S substituting for P in LaTiPO [P4/nmm] (1 in 8) was studied in HSEsol, where its density of electronic states g(E) within roughly 0.4 eV on either side of the Fermi level equals 0.304 states/eV per atom.